Calculated properties

With r²SCAN+rVV10, we obtain for a single Ti adatom at a close-packed step on the Cu(100) surface a d<sub>NN</sub>(Cu) at the step foot of 2.50 Å, an AIM atomic charge at the step's foot of 1.07 e and an absolute value of the Hirshfeld magnetic moment at the step's foot of 1.67 μB.